Within TM, In3Al2GaP3Sb3 in #25 is found to have a V/N of 26.6 Å3/atom.
A selenium dopant on an aluminum site (SeAl) in chalcopyrite AlCuS2 in #122 (1 out of 8) was studied in mBEEF (remark: doubtful), where its total spin magnetic moment of the cell equals 0.999 μ_B.
Within r2SCAN, Ru2CuAl3 in P4/mmm is found to have a V/N of 13.2 Å3/atom.
ZrTeHI in #160 was studied in rVV10, where its polycrystalline shear modulus in the Voigt-Reuss-Hill approximation equals 21.71 GPa, its Young's modulus (Voigt–Reuss–Hill average) equals 54.67 GPa, its elastic stiffness coefficient c11 equals 112.5 GPa, its elastic stiffness coefficient c12 equals 31.88 GPa and its elastic stiffness coefficient c13 equals 11.71 GPa.
A neutral magnesium interstitial (Mg(i)) in Al3ZnMg3Ge2 in #157 (supercell size: 27 atoms, reference: pure elements) was studied in PBEsol, where its E_form equals 2.78 eV.
Within r2SCAN, AlRu2Nb2 in #12 is found to have an electronic density of states near the Fermi level (within about 0.4 eV) of 0.756 states/eV per atom.
Within PET-MAD-S 1.6 (machine-learned potential), Nb11Hf in #65 is found to have a V/N of 18.5 Å3/atom.
Within r2SCAN, an aluminum dopant on a nickel site (AlNi) in NiTi2B2 in #127 (1 out of 8) is found to have a lattice parameter a of 5.543 Å, a c lattice constant of 3.402 Å, an average distance from the dopant site to its 4 nearest neighbors of 2.301 Å and a relative change in mean atomic volume of 1.032 %.
A neutral Sb vacancy in Rh2PdSb in I4/mmm (32-atom cell, from the pure elements) was studied in r2SCAN+SOC (remark: doubtful: it includes the strain energy of another functional's geometry), where its E_form equals 3.82 eV.
Within LDA, Cs substituting for Ba in cubic BaFeO3 in Pm-3m (1 in 8) (remark: doubtful) is found to have an electronic density of states near the Fermi level (within about 0.4 eV) of 0.344 states/eV per atom and a spin polarization near the Fermi level of -12.74 %.
Within HSE06, the (11-20) surface of V4AlC2P in P-6m2 (5.9 Å film) is found to have a work function φ of 4.11 eV.
Within PBEsol, the (110) surface plane of AlRuCrHf in #216 (thickness t = 19.8 Å) is found to have an average nearest-neighbor distance of 2.658 Å, a slab thickness d between the centres of the outermost atoms of 17.69 Å and a closest atom–atom distance of 2.550 Å.
Rh2MgSi in #63 was studied in PBEsol, where its electronic density of states near the Fermi level (within about 0.4 eV) equals 0.531 states/eV per atom.
Mo3VN4 in #187 was studied in PBEsol+DMFT, where its largest local d moment surviving at long times in the paramagnet equals 0.065 μ_B and its largest equal-time local magnetic moment of any d shell equals 1.673 μ_B.
Within MACE-MPA-0 (machine-learned potential), MoPd7Rh in Fmm2 is found to have a polycrystalline shear modulus in the Voigt-Reuss-Hill approximation of 70.67 GPa, a Young's modulus (Voigt–Reuss–Hill average) of 187.4 GPa, a maximum phonon frequency at Γ (simulation cell) of 202.8 1/cm, a ΔH_mix relative to MoPd8 (I4/mmm) and MoRh8 (I4/mmm) of 12.57 meV per atom, a Poisson's ratio (Voigt–Reuss–Hill average) of 0.326 and a longitudinal acoustic velocity (polycrystalline average) of 4.896 km s⁻¹.
Within LDA, beta1-Ni3Si is found to have an electronic density of states near the Fermi level (within about 0.4 eV) of 0.632 states/eV per atom.